First-principles data

- α-cristobalite SiO2(101) surface with 2.4 OSi(CH3)3 and 2.4 OH groups per nm², surface Si atom (bonded to O and 2 C, and to Si of the adsorbate; 1.4 Å below the adsorbate-free surface's top heavy atom) beside reacted SiH2 (turned into CH5Si (with CH3 from the slab, on Si)), coverage 0.61 per nm²: PBEsol ΔSCF on r²SCAN+rVV10 geometries (remark: its lab check passed, but had no case like this; one of several forms of this termination; other products may be lower) Si 2p3/2 binding energy (referenced to the vacuum level of the adsorbate-free surface, calibrated to one measured line) 105.45 eV, EB(Si 2p3/2) − EB(substrate Si 2p3/2) -2.14 eV
- Si(100)-(2×1), with one F on each dimer atom, Si atom (in C6H16NSi; bonded to 2 H and N, and to F of the surface) of reacted SiH3(NiPr2) (split into C6H16FNSi (with F from the slab, with no bond to the surface) and H (on Si)), coverage 0.85 per nm²: r²SCAN ΔSCF on r²SCAN+rVV10 geometries (remark: its lab check passed, but had no case like this; other products may be lower) Si 2p3/2 binding energy (referenced to the vacuum level of the adsorbate-free surface, calibrated to one measured line) 107.10 eV, EB(Si 2p3/2) − EB(substrate Si 2p3/2) 1.56 eV, Si 2p3/2 CLS in the initial-state approximation, relative to the substrate peak -0.64 eV, core-hole screening contribution to the Si 2p3/2 BE shift relative to the substrate signal 2.20 eV